DFT results

1. orthorhombic MgSiN2 (Pna21), +1.6% biaxial strain in the (001) plane, other dimensions held: r²SCAN+D4 strain energy per atom 7.543 meV per atom, mean in-plane stress (negative in compression) 7.293 GPa
2. Ta5Rh (#123), (001)-plane biaxial strain: -2%: SCAN+rVV10 (remark: doubtful) strain energy per atom 15.25 meV per atom
3. Ag2Sc2S3Se (#5), (001)-plane biaxial strain: -2%: PBEsol strain energy per atom 2.496 meV per atom, mean in-plane stress (negative in compression) -0.819 GPa
4. CdB2O4 (cadmium metaborate) (#66), +1.6% uniaxial strain parallel to [100]: PET-OMat-S (machine-learned potential) strain energy per atom 3.287 meV per atom, σ (uniaxial, tension positive) 6.686 GPa
5. scheelite-type calcium molybdate (#88), +2% uniaxial deformation along [001], cell otherwise fixed: MACE-MPA-0 (machine-learned potential) strain energy per atom 1.855 meV per atom, σ (uniaxial, tension positive) 2.106 GPa
6. layered hexagonal MgMoN2, (11-20)-plane biaxial strain: +2.4%: PBEsol strain energy per atom 18.66 meV per atom, mean in-plane stress (negative in compression) 12.73 GPa
7. β-tin, +1% uniaxial deformation along [001], cell otherwise fixed: GFN1-xTB (tight binding) strain energy per atom 1.889 meV per atom, σ (uniaxial, tension positive) 2.894 GPa
8. GaB2P3 (#156), (0001)-plane biaxial strain: +0.8%: WC strain energy per atom 1.148 meV per atom, mean in-plane stress (negative in compression) 1.930 GPa
9. Rb2MgCdF6 (Fm-3m), +2.25% biaxial strain in the (001) plane: r²SCAN strain energy per atom 6.411 meV per atom, mean in-plane stress (negative in compression) 2.887 GPa
10. In4Al2PSb5 (P3m1), +3% biaxial strain in the (0001) plane: GAM strain energy per atom 14.59 meV per atom, mean in-plane stress (negative in compression) 2.227 GPa
11. CdZnHg2STe3 (#38), (001)-plane biaxial strain: -2.4%: r²SCAN strain energy per atom 5.471 meV per atom, mean in-plane stress (negative in compression) -1.198 GPa
12. Si7C (#25), -2.4% uniaxial deformation along [100], cell otherwise fixed: vdW-DF2 strain energy per atom 6.405 meV per atom, σ (uniaxial, tension positive) -4.609 GPa